Computed values

We ran GFN1-xTB (tight binding) on Pb7SeTe6 [C2/m] (+1.6% biaxial strain in the (001) plane) and found that its strain energy per atom is 5.331 meV atom⁻¹ and its average in-plane stress (tensile positive) is 1.800 GPa.

When CdMnSe2 [Pm] (+3% biaxial strain in the (100) plane) is calculated with PET-OMat-S (machine-learned potential), the strain energy per atom is 11.58 meV atom⁻¹ and the average in-plane stress (tensile positive) is 2.218 GPa.

When Cd4Se3Te [P3m1] (+1.5% uniaxial strain along [0001]) is calculated with PET-OMat-S+D3(BJ) (machine-learned potential), the strain energy per atom is 1.165 meV atom⁻¹ and the uniaxial tensile stress (negative in compression) is 0.837 GPa.

We ran r2SCAN on Ag3 Cu3 Sn2 [Pmm2, orthorhombic] (-2% isotropic strain within the (001) plane) (remark: doubtful) and found that its strain energy per atom is 4.396 meV atom⁻¹.